Compound & System & Method & Result \\
\hline
intermediate in the aqueous cleavage of the Ge-Si bond of GeH(SiH3)2-SiH3 (a cluster model of SiGe) by F⁻ with NH4⁺ & 3 further explicit waters, etchant at 1 mol/L, its parts already together, direct path with no adduct; at this point: with the bond broken and a new group on the center & ωB97M-V/SMD//B3LYP-D4 & intrinsic atomic orbital charge on the central Ge 0.49 e; intrinsic atomic orbital charge on the leaving Si -0.26 e \\
second intermediate in the aqueous cleavage of the Ge-Ge bond of GeH(OH)2-GeH3 (a cluster model of germanium) by water (helped by NH3) & 3 further explicit waters, etchant at 1 mol/L, associative path; at this point: with the bond broken and a new group on the center & ωB97M-V/SMD//B3LYP-D4 & intrinsic atomic orbital charge on the central Ge 1.49 e; intrinsic atomic orbital charge on the leaving Ge -0.38 e \\